DFT results

Compound & Case & Method & Largest atomic spin magnetic moment [μ_B] \\
\hline
VSeTe & 2D sheet & HSEsol & 1.364 \\